| Compound | Case | Functional | Remark | ΔE_uptake of the ligand [eV] |
|---|---|---|---|---|
| fluorinated rutile SnO2(110) (9.3 F/nm²) | reaction Sn(tfac)* + F* + Htfac(g) → Sn(tfac)2* + HF(g) (tfac = trifluoroacetylacetonate) at a top Sn atom (originally bonded to 5 O and 1 F), periodic surface cell, 1.29 nm² in area | rev-vdW-DF2//r2SCAN+rVV10 | not checked against measurements; a state may be metastable; sensitive to the slab's thickness | 1.75 |